Computed values

| formula | symmetry | system | method | remark | result |
|---|---|---|---|---|---|
| Be + Co system (two neutral atoms in free space) | - | collision: head-on, energy: CM frame, electronic state: lowest found | scalar-relativistic r2SCAN | not checked against measurements | internuclear separation at closest approach for E = 300 eV 0.4618 Å; internuclear separation at closest approach for E = 1000 eV 0.2896 Å; internuclear separation at closest approach for E = 3000 eV 0.1749 Å |
| an O vacancy with added 2 F near the interface of amorphous SiO2 on amorphous InGaZnO4 | - | 2.2 Å into the amorphous InGaZnO4 from interface 1 | HSE06 | one site in one model; a lower structure may be missing; not checked against measurements | BE (positive if bound) vs. 2 separate interstitial F 5.1 Å into a-InGaZnO₄, E_F set at the a-InGaZnO₄ VBM -3.34 eV; F binding energy, positive when bound, referenced to 2 separate F_i 5.1 Å into a-InGaZnO₄, E_F at mid-gap of a-InGaZnO₄ 1.91 eV |
| conversion of adsorbed Co(tmeda)Cl₂ and adsorbed AlCl₂ to adsorbed Co(tmeda)Cl and adsorbed AlCl₃ on the Al/Co termination of CoAl(110) | - | tmeda: tetramethylethylenediamine | harmonic transition-state theory on optB88-vdW//rev-vdW-DF2 | the same calculation in rev-vdW-DF2 missed its lab check on barriers; a lower minimum lies just before the saddle; only an estimate, as no saddle converged | log10 of the site-normalized forward rate constant in s⁻¹ at unit coverages, 200 °C 13.0; log10 of the site-normalized forward rate constant in s⁻¹ at unit coverages, 300 °C 13.1; log10 of the site-normalized forward rate constant in s⁻¹ at unit coverages, 400 °C 13.1 |
| cobalt monosilicide (CoSi) | #198 | substitutional Pd impurity at the Si site | PBEsol | not checked against measurements; it's magnetic in only some functionals | formation energy above that of the most favorable Pd site, at the Co-rich extreme where the formation energy of a native defect falls to zero 0.00 eV; formation energy above that of the most favorable Pd site, at the Si-rich extreme where the formation energy of a native defect falls to zero 3.48 eV; formation energy relative to the most stable Pd site, at the midpoint of the chemical potential range 1.44 eV |
| layered hexagonal phase of GaN with zirconium on 12.5% of the cation sites and a compensating cation-vacancy concentration of 4.17% of those sites, constrained to stay flat | - | fully relaxed Ga₄₀Zr₆N₄₈ supercell, one special quasi-random structure | HSE06 on r2SCAN+rVV10 geometries | this method missed its lab check | theoretical E_g (counting any defect levels) 2.7 eV |
| gas-phase dissociation WOCl4(NCMe)⁺ → WOCl4⁺ + MeCN | - | NCMe: acetonitrile | ωB97M-V//ωB97X-D3(BJ) | not checked against measurements | ΔE_diss(0 K) 1.55 eV |
| CuAu-I ordered In₀.₅Ga₀.₅As | - | vacancy-Si pair (V_{In}–Si_{Ga}), chemically ordered alloy, most stable configuration at every charge state | r2SCAN | not checked against measurements | lowest principal value of the force dipole tensor at defect charge q = 0 (positive when it dilates the crystal) -14.7 eV; middle principal value of the elastic dipole tensor P_ij at q = 0 (positive = expands the crystal) -13.3 eV; largest principal value of the elastic dipole tensor in charge state 0 (positive for lattice expansion) -5.8 eV |
| Al₃Ni | #62 | stoichiometric composition | r2SCAN + transition-state theory with r2SCAN vibrations | this method missed its lab check on diffusion in compounds; leaves out a mechanism that could be faster; a lower path may exist | E_a of the net-transport (non-tracer) diffusivity of Ni along a at 300 °C 2.56 eV; lg D of Ni parallel to a at 100 °C, mass-transport diffusivity rather than tracer diffusivity, D in cm² s⁻¹ -35.1; lg D of Ni parallel to a at 300 °C, mass-transport diffusivity rather than tracer diffusivity, D in cm² s⁻¹ -23.0; lg D of Ni parallel to a at 400 °C, mass-transport diffusivity rather than tracer diffusivity, D in cm² s⁻¹ -19.7; Arrhenius prefactor of the a-axis net-transport (non-tracer) diffusivity of Ni 0.3 cm²/s; activation volume for net-transport (non-tracer) diffusion of Ni along the a axis 0.27 atomic volumes |
| amorphous InGaZnO_x (In/Ga/Zn molar ratio 1/4/1) | - | O atom (bonded to 2 Ga and 1 Zn; 2.79 Å from the defect) at interstitial H (charge -1; as H on metal; nearest metals Ga at 1.6 Å, Ga at 2.2 Å, Ga at 3.2 Å, Ga at 3.3 Å and In at 3.4 Å) | r2SCAN | such values missed their lab check; a learned potential made the glass; usually not the lowest form at this charge; includes a lasting rearrangement of the glass | electric quadrupole coupling constant C_Q of the O-17 nucleus 5.69 MHz; asymmetry parameter η of the electric field gradient tensor 0.41 |
| bare Cu(111) surface | - | reaction RuO4 → RuO3* + O* at a full inhibitor layer of iodoethane (bound by EtI → C2H5* + I*; 2.7 per nm²), less one molecule per cell,, A = 1.48 nm², P = 10 Pa | transition-state theory on r2SCAN+rVV10 | not checked against measurements; the product can fall back, so it assumes a further step that takes 1 s; with estimated vibrations | log₁₀ of the net reaction rate per surface site (s⁻¹) at 150 °C, side reactions ignored -5.6; log₁₀ of the net reaction rate per surface site (s⁻¹) at 250 °C, side reactions ignored -4.4; log₁₀ of the net reaction rate per surface site (s⁻¹) at 350 °C, side reactions ignored -3.6 |
| Ta in place of one Ti atom 2.2 Å below the Ti(0001) surface | - | - | BEEF-vdW on rescaled rev-vdW-DF2 geometries | the same calculation in rev-vdW-DF2 missed its lab check on pure metals; magnetic, but relaxed without spin; reference state: magnetic, but relaxed without spin | E_seg (vs. equivalent site 4.5 Å deep, negative when this site is preferred) -0.01 eV |
| zinc-blende silicon carbide | - | interstitial Cu, [defect] = 1×10²⁰ cm⁻³, q = +1, ignoring scattering from mobile carriers | HSE06 (partly with r2SCAN force constants) + T-matrix and Boltzmann transport | the same calculation in r2SCAN missed its lab check on dopants that give free carriers; the defect's scattering is probably a little low; may not be converged in the phonon mesh | lattice contribution to thermal conductivity at 300 K including boundary scattering with L_b = 20 nm 31.1 W m-1 K-1; lattice contribution to thermal conductivity at 300 K including boundary scattering with L_b = 100 nm 68.9 W m-1 K-1; lattice contribution to thermal conductivity at 300 K including boundary scattering with L_b = 1000 nm 113 W m-1 K-1 |
| clean Si(100)-p(2×2) with buckled dimers | - | Si atom (in C3H9Si; bonded to 3 C, and to Si of the surface) of the adsorbed product of the step SiMe3(NMe2) → SiMe3* + NMe2*, θ = 0.85 nm⁻² | PBEsol ΔSCF on r2SCAN+rVV10 geometries | not checked against measurements; the product may have lower forms | ΔBE(Si 2p3/2) vs. Si bonded to N and 3 C in Me3SiNMe2(g) -0.93 eV |
| silver (Ag) | #225 | Zn substitutional | LAK + defect scattering theory | - | dρ_0/dc (c → 0) 0.842 μΩ cm per at.% |
| perovskite CaTiO3 with 7 Zr for Ti in 8 formula units | - | one quasi-random cell, stress-free, space group P-1 | HSE06 on r2SCAN+rVV10 geometries | not checked against measurements | theoretical E_g 4.9 eV |
| gas-phase dissociative electron attachment e⁻ + PhNO2 → Ph + NO2⁻ | - | parent molecule: nitrobenzene | ωB97M-V//ωB97X-D3(BJ) | not checked against measurements | 0 K thermochemical limit for the reaction 0.90 eV |
| bare, unpassivated (001) surface of the C54 polymorph of TiSi₂ | - | surface Ti atom (bonded to 6 Si, and to N of the adsorbate; 0.1 Å below the adsorbate-free surface's top heavy atom) beside reacted NO (split into N (on Si and Ti) and O (on Si and Ti)), θ = 0.64 nm⁻² | PBEsol ΔSCF on r2SCAN+rVV10 geometries | its lab check passed, but had no case like this; the thin slab distorts; the surface is metastable, as it has a lower form; other products may be lower | binding energy offset of the titanium 2p3/2 photoemission peak from the substrate's own peak 0.52 eV |
| cation–anion codoped Pca2₁ HfO₂ (La on 6.25% of cation sites, F on 3.12% of anion sites) | - | stress-free, one SQS (Hf₃₀La₂O₆₂F₂), homogeneous switching, polar layers become spacers and spacers become polar | HSE06 on r2SCAN+rVV10 geometries | not checked against measurements; may be too low, as this method's own top may lie elsewhere | ferroelectric switching energy barrier 42.2 meV per formula unit |
| near-interfacial H_i defect in an a-Al₂O₃/a-In₃GaZn₂O₈ stack | - | depth of 5.8 Å in amorphous Al₂O₃ from interface 1, 1 O neighbor(s) in charge state +1, 2 Al neighbor(s) in charge state -1 | HSE06 | one site in one model; this method missed its lab check | isotropic H-1 hyperfine coupling constant of the atom with the largest spin density, charge state 0 1406.1 MHz |
| antipolar orthorhombic (Pbca) Hf0.5Zr0.5O2 with Ge on 6.25% of the cation sites | - | clamped to the polar phase's (001) plane at +3% biaxial strain, in its own lowest orientation, one quasi-random Hf15Zr15Ge2O64 cell | r2SCAN+rVV10 | - | CN_eff(Ge) 4.8; average bond length of Ge 1.902 Å; CN_eff(Hf) 6.7; average bond length of Hf 2.154 Å; CN_eff(Zr) 6.6; average bond length of Zr 2.166 Å |
| amorphous InGaZnO4 of low density (5.53 g/cm³) | - | O atom (bonded to 1 In, 1 Ga and 1 Zn at 1.85 to 2.05 Å), defect-free, quenched sample 2 | HSE06 on r2SCAN geometries | such values missed their lab check; a learned potential made the glass | electric quadrupole coupling constant C_Q of the O-17 nucleus 4.77 MHz |
| the gas-phase reaction PdMe2(tmeda) → PdMe2 + tmeda | - | tmeda: tetramethylethylenediamine | ωB97M(2)//PBE0-D3(BJ) | not checked against measurements | enthalpy of bond dissociation at 298 K 198.4 kJ mol⁻¹ |
| bare Re(0001) surface | - | etch step CCl4(g) → CCl3 (on 2 Re) + Cl (on 3 Re), where the CCl3 is held only through its Cl, with no bond from its C to the surface (CCl4 breaking its C-Cl bond), surface unit cell of 1.05 nm² | RPBE//r2SCAN+rVV10 | not checked against measurements | intrinsic activation energy (relative to the adsorbed reactant) 0.01 eV; transition state energy with respect to the separated reactants 0.12 eV; max_(i<j) (E_j − E_i) along the reaction path 0.12 eV |
| the gas-phase ion-pair formation e⁻ + GeMe2(NH2)2 → GeMe(NH2)2⁺ + CH3⁻ + e⁻ | - | - | CCSD(T)//ωB97X-D3(BJ) | not checked against measurements | 0 K thermochemical limit for the reaction 9.20 eV |
| La-substituted Ga₀.₇₅Sc₀.₂₅N in the rocksalt structure (La cation-site fraction 8.33%) | - | fully relaxed Ga₃₂Sc₁₂La₄N₄₈ supercell, one special quasi-random structure | r2SCAN+rVV10 | - | volume per cation 22.34 Å3 |
| H-passivated Ge(001)-(2×1) | - | reaction SiHSiH3(g) + H* → SiH2(SiH3)* (insertion in a surface bond) at a surface Ge atom, surface cell area 2.56 nm² | HSE06-D3(BJ)//r2SCAN+rVV10 | not checked against measurements; a structure isn't fully relaxed | energy of the product relative to the separated reactants -3.27 eV |
| gaseous Hf(OEt)⁺ | - | singlet, cation of: ethoxohafnium | r2SCAN-D4//ωB97X-D3(BJ) | - | relative electronic energy of the triplet (singlet = 0) 0.23 eV |
| monoclinic HfO2 | P21/c | Au on Hf's site, net spin 1 μB at charge 0 and 0 μB at charge -1 | HISS | one charge is never the lowest (negative U); such barriers missed their lab check, and real ones can be far lower | ΔE_b for electron capture, q = 0 (classical, from potential energy curves along the configuration coordinate) 1.94 eV; Marcus activation energy for electron capture by the defect in charge state 0 1.94 eV |
| monoclinic (P21/c) ZrO2 with Al on 12.5% of the cation sites, Si on 6.25% of the cation sites and compensating vacancies on 3.12% of the O sites | - | stress-free, one quasi-random Zr26Al4Si2O62 cell | r2SCAN+rVV10 | linear only in small fields | average low-frequency dielectric constant at constant strain 20.3; smallest eigenvalue of the static ε_r tensor at zero strain change 18.1; intermediate principal clamped static permittivity ε^S 21.1; largest principal static relative permittivity ε^S 21.8 |
| Cu₂O(100) slab with 5.6 bridge-bonded OH per nm² (native Cu oxide model) | - | tricarbonyl(trimethylenemethane)ruthenium adsorbed on a full inhibitor layer of acetic acid (bound by AcOH + OH* → C2H3O2* + H2O; 5.6 per nm²), less one molecule per cell,, A = 1.43 nm², P = 10 Pa | transition-state theory on rev-vdW-DF2//r2SCAN+rVV10 | not checked against measurements; with estimated vibrations | log10 of the equilibrium fractional coverage by the intact molecule at 250 °C, ignoring reactions -9.0 |
| gaseous ScCl3 | - | name: scandium trichloride | CCSD(T)//ωB97X-D3(BJ) | not checked against measurements | first vertical ionization energy 11.76 eV; ionization energy (adiabatic) 11.06 eV; vertical electron affinity (VEA) 1.54 eV; EA_adiab 1.75 eV; VDE of the anion 2.05 eV |
| low quartz (silica) | - | H-B pair (Hᵢ–B_{Si}), charge +1, spin 1/2, about C1 symmetry, nucleus: O with 2 Si at 1.60 to 1.64 Å, 2.63 Å from the atom with the most spin | PBEsol on HSE06 geometries | HSE06, which gave the structure, may spread the hole too far | isotropic hyperfine parameter a for ¹⁷O -6.60 MHz; anisotropic part b of the ¹⁷O hyperfine interaction (A∥ = a_iso + 2b) -9.49 MHz; eQV_zz/h at the ¹⁷O nucleus -4.95 MHz; site spin magnetisation (Voronoi-cell integration) 0.058 electrons |